Computed values

## rhombohedral Cs5CuBi2(11-20) (R-3m), 9.7 Å film
HISS+SOC results
remark: doubtful
electron affinity: 1.96 eV

## orthorhombic SrPb2F6 (Immm), V_F^0 defect (10-fold site), 36-atom cell
r²SCAN results
net spin moment of the cell: 1 μB
largest spin moment on one atom: 0.096 μB

## tetragonal Co4AgAl5(1 1 0) (P4/mmm), 8.0 Å film
r2SCAN+rVV10 results
density of states within about 0.2 eV of the Fermi level: 0.552 states/eV per atom

## orthorhombic BeHgS2 (Pmn21)
HSE results
theoretical band gap: 2.03 eV

## tetragonal YTiNbIr2(1 0 0) (I-4m2), 4.3 Å film
HSE results
density of states within about 0.2 eV of the Fermi level: 0.522 states/eV per atom

## tetragonal CoNi2Cu(1 0 0) (I4/mmm), 3.5 Å film
EAM (force field) results
surface energy: 1.86 J/m²

## PtPdTe3S, 2D slab
rVV10 results
density of states within about 0.4 eV of the Fermi level: 0.518 states/eV per atom

## tetragonal Sn2TiO4 (P42/mbc), Mo_Sn defect, 1 in 8
r²SCAN results
lattice constant c: 5.949 Å
mean distance from the doped site to its 3 nearest neighbours: 1.962 Å
change in volume per atom: -1.633 %

## Ga2S2Te (I41md), Cl substituting for Te, 1 in 6
r²SCAN results
theoretical widest gap near the Fermi level: 1.258 eV
theoretical gap between filled and empty levels: 0.170 eV

## tetragonal Sc4HfRu(1 1 0) (P4/mmm), 4.5 Å film
GGA-PBEsol results
density of states within about 0.2 eV of the Fermi level: 1.278 states/eV per atom

## trigonal CuPdAu7 (P312)
GGA-PBEsol results
density of states within about 0.4 eV of the Fermi level: 0.323 states/eV per atom
energy of mixing from Pd2Au7 and Cu2Au7 in the P-31m structure: -4.655 meV/atom

## tetragonal HfTi2C2N (I4mm)
HISS results
density of states within about 0.4 eV of the Fermi level: 0.179 states/eV per atom

## tetragonal NpOSe (P4/nmm), Sb_Se defect, 1 in 8
r²SCAN results
substitution energy: 1.23 eV

## KCdBiCl6 (P312)
r²SCAN results
lattice constant a: 6.960 Å
lattice constant c: 6.761 Å
density: 3.356 g/cm³
mean distance to the nearest neighbour: 2.711 Å
shortest distance between two atoms: 2.645 Å

## filled β-Mn-type Mo3Pt2N
SG4 results
theoretical gap between filled and empty levels: 0.000 eV

## trigonal Ga5AlN5As (P3), In_Ga defect (site 3 of 3), 20% In
r²SCAN results
onset of strong absorption (10 per μm): 3.480 eV
reflectance at 589 nm: 21.73 %
refractive index at 589 nm: 2.739
extinction coefficient at 589 nm: 0.133
refractive index at 193 nm: 2.508
extinction coefficient at 193 nm: 1.592

## monoclinic Zr2Pt2Ga(1 0 0) (C2/c), 4.4 Å film
GGA-PBEsol results
density of states within about 0.2 eV of the Fermi level: 0.836 states/eV per atom

## cubic Zr2Co6B (Fm-3m), V_Zr^0 defect, 36-atom cell
PBEsol+DMFT results
largest lasting moment of a d shell in the paramagnet: 0.366 μB
largest instantaneous moment of a d shell: 1.470 μB

## trigonal Pd2AuAgSn4 (P-3m1), V_Au^0 defect, 32-atom cell, from the pure elements
PET-OMat-S (machine-learned potential) results
formation energy: 0.91 eV

## tetragonal Pt5Pd (P4/mmm), Li_Pd defect, 1 in 4
r²SCAN results
substitution energy: -1.38 eV

## orthorhombic Sr2CuZn7 (C222), Ni_Zn defect (site 4 of 5), 1 in 21
r²SCAN results
substitution energy: 0.33 eV

## rhombohedral YZrHCl(11-20) (R3m), 3.5 Å film
GGA-PBEsol results
distance between the film's outermost nuclei: 2.308 Å
shortest distance between two atoms: 1.972 Å

## MgIn8 (I4/mmm), (001) surface, 4.9 Å film
BEEF-vdW results
work function: 4.26 eV

## PtCuAl4 (C2/m), neutral Al vacancy (next to 1 Cu and 3 Pt), 36-atom cell
mBEEF results
remark: doubtful
density of states within about 0.4 eV of the Fermi level: 0.340 states/eV per atom

## trigonal La2Pt3NiIn2(11-20) (P3m1), 4.6 Å film
HSE results
work function: 3.24 eV

## NiPdTl12 (I4/mmm)
MACE-MPA-0 (machine-learned potential) results
remark: doubtful: the cell and its end members may not have kept one structure
energy of mixing from PdTl6 and NiTl6 in the P4/mmm structure: 0.764 meV/atom

## trigonal Y3IrPd2Al3 (P31m), Au_Pd defect, 1 in 6
GGA-PBEsol results
substitution energy: 0.12 eV

## tetragonal RhPt5(1 1 0) (P4/mmm), 7.8 Å film
r²SCAN results
mean distance to the nearest neighbour: 2.703 Å
distance between the film's outermost nuclei: 5.752 Å
shortest distance between two atoms: 2.656 Å

## monoclinic Y2IrGe (P21/m)
HSE results
density of states within about 0.2 eV of the Fermi level: 0.612 states/eV per atom

## monoclinic Mo2V2Se7Te (Cm), Sc_V defect (next to 4 Se and 2 Te), 1 in 4
r2SCAN+rVV10 results
density of states within about 0.4 eV of the Fermi level: 0.296 states/eV per atom
spin polarisation near the Fermi level: 40.17 %
net spin moment of the cell: 3.33 μB
largest spin moment on one atom: 1.400 μB

## monoclinic In5Sn2 (C2/m), V_Sn^0 defect, 28-atom cell, In-rich
GGA-PBEsol results
formation energy: 0.31 eV

## orthorhombic CaV2O5 (Pmmn)
r²SCAN results
theoretical widest gap near the Fermi level: 2.152 eV
theoretical gap between filled and empty levels: 1.062 eV